Calculated properties

compound	space group	case	functional	remark	result
KAg3Te2	C2/m	(100) surface, 15.7 Å film	GGA-PBEsol	-	electron affinity 3.7 eV
Hf3Zr3NiBi2	P31m	neutral zirconium vacancy (V_Zr), 27-atom cell, from the pure elements	PET-MAD-S 1.6 (machine-learned potential)	-	formation energy 2.3 eV
ordered WS1.75Te0.25	Pm	substitutional chlorine on the sulfur site (Cl_S) (site 7 of 7), 1 in 28	rVV10	-	substitution energy 1.2 eV
CuPtBiS3(001) surface	P212121	18.7 Å film	vdW-DF2	-	computed band gap 0.8 eV
TiRh2Al3	P4/mmm	-	PET-OMAD-S (machine-learned potential)	without LO-TO splitting	highest zone-center phonon frequency 376 cm-1
AgSb2Te4	R-3m	-	r²SCAN	-	computed band gap 0.0 eV
pseudobrookite-type Al2TiO5	-	substitutional sulfur on the oxygen site (S_O) (next to 2 Al and 1 Ti), 1 in 30	GGA-PBEsol	-	substitution energy 4.8 eV
AgCuNiSn	R-3m	-	PET-OMat-S (machine-learned potential)	-	formation energy 0.0 eV/atom
CoPtCu4(11-20) surface	P-3m1	7.8 Å film	r2SCAN+rVV10	-	work function 4.6 eV
NbSe2	P63/mmc	substitutional rhenium on the niobium site (Re_Nb) (site 1 of 2), 1 in 12	rVV10	doubtful: a reported test of magnetic order or of stability may not show what is said of it	density of states within about 0.4 eV of the Fermi level 0.601 states/eV per atom
KNaGe2As2(11-20) surface	P3m1	3.8 Å film	r²SCAN	-	ionization energy 3.2 eV
BaSrCa4O6	C2/m	-	HSE	doubtful: it includes the strain energy of another functional's geometry	energy of mixing from SrCa2O3 and BaCa2O3 in the P-3m1 structure 7.222 meV/atom
SrLa5In6(001) surface	Immm	8.3 Å film	BLYP	doubtful: it includes the strain energy of another functional's geometry	surface energy 0.6 J/m2
In3GaPSb3	R3m	neutral antimony vacancy (V_Sb) (next to 4 In), 32-atom cell, from the pure elements	GGA-PBEsol	-	formation energy 1.8 eV
TaS5	P21/m	two-dimensional (2D) nanosheet, 2 layers	rVV10	-	density of states within about 0.2 eV of the Fermi level 0.313 states/eV per atom
Zr2MoB6	P6/mmm	-	GGA-PBEsol	without LO-TO splitting	highest zone-center phonon frequency 868 cm-1
Ga2AlBAs4(11-20) surface	R3m	7.7 Å film	sX-LDA	-	ionization energy 5.6 eV
CaYS2(11-20) surface	P63/mmc	9.7 Å film	HSE	-	computed band gap 0.0 eV
Ti2TaSi6	C222	substitutional vanadium on the tantalum site, 1 in 4	rev-vdW-DF2	-	density of states within about 0.4 eV of the Fermi level 0.332 states/eV per atom
Fe5Co	P-3m1	substitutional zinc on the cobalt site (Zn_Co), 12.5% Zn	r²SCAN	doubtful: the cells may be in different spin or electronic states, so their differences needn't come from the stated change	mean distance from the doped site to its 12 nearest neighbours 2.557 Å
rutile VO2(101) surface	-	4.8 Å film	WC	-	density of states within about 0.2 eV of the Fermi level 0.232 states/eV per atom; spin polarisation near the Fermi level 99.96 %; largest spin moment on one atom 1.041 μB
Hf3Ti4TaN8	R-3m	neutral titanium vacancy (V_Ti) (site 1 of 2), 32-atom cell	r²SCAN	-	mean outward shift of the defect site's first shell of neighbours 0.115 Å; largest shift of a host atom 0.159 Å
φ-AgIn2	-	substitutional aluminum on the indium site (Al_In), 1 in 16	GGA-PBEsol	doubtful	density of states within about 0.4 eV of the Fermi level 0.356 states/eV per atom
β-V2O5	P21/m	Gd substituting for V (9-fold site), 1 in 8	rVV10	-	net spin moment of the cell 7 μB; largest spin moment on one atom 6.858 μB
Mg2CdHg5S8	I-42m	-	r²SCAN	-	computed band gap 0.8 eV
Rb2VMnF6	Fm-3m	-	r²SCAN	-	computed widest gap near the Fermi level 2.178 eV; computed gap between filled and empty levels 2.178 eV
MnCoGe(10-10) surface	P63/mmc	7.0 Å film	GGA-PBEsol	-	work function 4.8 eV
In5Sn6	C2/m	-	GGA-PBEsol	-	formation energy 0.0 eV/atom
Pt3NiAl5	P3m1	(11-20) surface, 8.3 Å film	MS-B86bl	-	work function 4.5 eV
Sr2MnNi3Ge4	C222	substitutional silver on the nickel site (Ag_Ni) (5-fold site), 1 in 9	WC	-	density of states within about 0.4 eV of the Fermi level 0.605 states/eV per atom; spin polarisation near the Fermi level 1.55 %; net spin moment of the cell 8.832 μB; largest spin moment on one atom 3.204 μB
NiAs-type NbS	P63/mmc	(11-20) surface, 6.5 Å film	SG4	-	work function 3.9 eV
Zn3SSe2(010) surface	Cc	17.6 Å film	r2SCAN+D3(BJ)+SOC	-	electron affinity 3.8 eV